Hf2Nb3TiC6 (C2/m) was studied in PET-OMat-S (machine-learned potential), where its wavenumber of the lowest-lying optical phonon at the Brillouin zone centre (negative if imaginary) equals 121.5 cm^-1. Within rVV10, InGa3TeSe3 (Cm) is found to have a wavenumber of the lowest-lying optical phonon at the Brillouin zone centre (negative if imaginary) of 42.18 cm^-1.